Computed values

Q: What does PBE0-D3(BJ) on r2SCAN+rVV10 geometries give for the reaction Si-C + HF → Si-F + H-C of one molecule with one Si-C bond in amorphous Si-O-C network in which 9% of the atoms are C and none are H (model stoichiometry Si42C10O64) (at one 1.97 Å bond picked for a low transition state, with the attacked Si bonded to 2 O and 2 C, and the leaving C to 4 Si at angles of 84°, 104° and 129° to the bond) (remark: the glass is a bond-switching model)?
A: The computed gamma-point energy gap of the simulation cell before exposure to the molecule is 6.84 eV, the computed reactant-state energy gap of the cell at the Gamma point (molecule alongside) is 6.81 eV, the computed transition-state band gap at Γ is 6.79 eV and the computed Γ-point band gap of the product supercell is 6.78 eV.